{"compound": "Ta8W", "space_group": "I4/mmm, tetragonal", "system": "neutral Ta-site vacancy (8-fold site), 27-atom host supercell", "method": "HSE06", "density of states within about 0.4 eV of the Fermi energy [states/eV per atom]": 0.946}
{"compound": "HfPt3S8", "space_group": "C2/m, monoclinic", "method": "r2SCAN", "remark": "doubtful: differences from other cells or methods may come from unequal k-meshes, smearings or other settings", "hole effective mass (harmonic mean over directions) [m0]": 1.229}
{"compound": "GaAl4As2Sb3", "space_group": "I-4m2, tetragonal", "method": "r2SCAN-L", "remark": "doubtful", "electron effective mass m* [m0]": 0.21}
{"compound": "TiSnPt2Se8", "space_group": "P3m1", "system": "neutral Se vacancy (site 1 of 8), 36-atom cell", "method": "BEEF-vdW", "density of states within about 0.4 eV of the Fermi energy [states/eV per atom]": 0.309}
{"compound": "ZrTi6Sb6", "space_group": "P6/mmm, hexagonal", "method": "HSE06", "theoretical energy gap [eV]": 0.00}
{"compound": "Be2Cd2Zn3S7", "space_group": "Cm, monoclinic", "system": "neutral Be-site vacancy (site 1 of 2), 42-site supercell, all Δμ = 0 relative to the elemental phases", "method": "r2SCAN", "formation enthalpy [eV]": 4.72}
{"compound": "MgAu8Ga2", "space_group": "C2/m", "system": "(001) surface, 12.4 Å film", "method": "r2SCAN", "density of states within about 0.2 eV of the Fermi energy [states/eV per atom]": 0.280}
{"compound": "Ba2Sr2CuAgSb2", "space_group": "P-4m2, tetragonal", "method": "PBEsol", "absorption edge at α = 10 μm⁻¹ [eV]": 0.510, "R at 589 nm [%]": 44.92, "589 nm refractive index": 3.500, "extinction coefficient at 589 nm": 2.273, "193 nm refractive index": 0.882, "extinction coefficient at 193 nm": 1.592}
{"compound": "Sr2Pd4Sn3As", "space_group": "P-4m2", "system": "neutral Sr interstitial, 30-atom cell, from the pure elements", "method": "r2SCAN", "remark": "doubtful: a label or description may not fit the structure that was computed", "formation enthalpy [eV]": 2.33}
{"compound": "Pt2Al3", "space_group": "P-3m1, trigonal", "system": "Ir-for-Al substitution (11-fold site), 1/27 substitution", "method": "r2SCAN+rVV10", "density of states within about 0.4 eV of the Fermi energy [states/eV per atom]": 0.242}
{"compound": "BaZrPd2Sb2", "space_group": "P-3m1, trigonal", "system": "(10-10) slab, 11.8-Å-thick slab", "method": "r2SCAN", "E_surf [J/m^2]": 0.98}
{"compound": "Hf3NbN4", "space_group": "R-3m, rhombohedral", "system": "(11-20) slab, 7.9-Å-thick slab", "method": "HSE06", "remark": "doubtful: it includes the strain energy of another functional's geometry", "E_surf [J/m^2]": 2.77}
{"compound": "ilmenite-type CaSnO3", "system": "Ta-for-Sn substitution, 1/6 substitution", "method": "r2SCAN", "lattice parameter a [Å]": 5.540, "c-axis length [Å]": 15.17, "mean dopant-site bond length (CN = 6) [Å]": 2.013, "per-atom volume change ΔV/V_0 [%]": 0.498}
{"compound": "cubic perovskite BaZrO3", "system": "Lu-for-Ba substitution, 1/8 substitution", "method": "r2SCAN", "lattice parameter a [Å]": 4.193, "mean dopant-site bond length (CN = 12) [Å]": 2.893, "per-atom volume change ΔV/V_0 [%]": -0.843}
{"compound": "Nb14VPt", "space_group": "P4/mmm", "method": "HSE06", "density of states within about 0.4 eV of the Fermi energy [states/eV per atom]": 0.912}
{"compound": "Ta2Nb4CN5", "space_group": "P-6m2, hexagonal", "method": "HSE06", "density of states within about 0.4 eV of the Fermi energy [states/eV per atom]": 0.220}
{"compound": "SrV2O5", "space_group": "P21/m, monoclinic", "system": "neutral vanadium-site vacancy, 32-atom host supercell", "method": "PBEsol", "remark": "doubtful: it relaxed to a cell whose proportions differ from the given one's by over 8%", "cell spin magnetic moment [μ_B]": 3, "maximum local spin moment [μ_B]": 0.782}
{"compound": "Ba2Zn4Ga3Ge", "space_group": "C222", "method": "HSE06", "density of states within about 0.4 eV of the Fermi energy [states/eV per atom]": 0.377}
{"compound": "SrSbO2Cl", "space_group": "Cmcm", "system": "(100) surface, 8.5 Å film", "method": "HSE12", "electron affinity χ [eV]": 3.57}
{"compound": "Y4Bi3", "space_group": "I-43d", "system": "neutral Y interstitial, 28-atom cell, Y-rich", "method": "r2SCAN", "formation enthalpy [eV]": 3.25}
{"compound": "HfB12", "space_group": "Fm-3m, cubic", "system": "(001) slab, 7.3-Å-thick slab", "method": "PBEsol", "workfunction [eV]": 5.44}
{"compound": "RbTeS2", "space_group": "P1, triclinic", "method": "HSE06", "volume [A^3/atom]": 35.1}
{"compound": "HfZr3WC5", "space_group": "R3m, rhombohedral", "system": "neutral Hf antisite on the Zr site (site 2 of 3), 30-site supercell, all Δμ = 0 relative to the elemental phases", "method": "r2SCAN", "remark": "doubtful: the cells may differ in a second way, such as a distortion that only some of them made, so their differences needn't come from the stated change", "formation enthalpy [eV]": -0.22}
{"compound": "RhPt4", "space_group": "R-3m, rhombohedral", "system": "(10-11) slab, 9.5-Å-thick slab", "method": "HSE06", "remark": "doubtful: it includes the strain energy of another functional's geometry", "E_surf [J/m^2]": 2.04}